Computed values

| Compound | Symmetry | Method | Volume per atom [Å^3/atom] |
|---|---|---|---|
| Co2 Cr3 N1 Si1 | Fd-3m, #227 | r2SCAN meta-GGA | 10.6 |